DFT results

[LDA] WMoO6 [P4mm], +1% biaxial strain in the (001) plane: volume = 13.8 Å³ per atom